cubic TiSiO4 (titanium orthosilicate) (space group No. 216), (001) in-plane biaxial strain of +1.5% by WC -> strain energy 2.331 meV/atom, mean in-plane stress (negative in compression) 1.269 GPa
triclinic Ge3Se4O2 (space group No. 1), biaxially strained by +2.4% in the (010) plane, cell otherwise fixed by DFT-LDA -> strain energy 7.140 meV/atom, mean in-plane stress (negative in compression) 2.038 GPa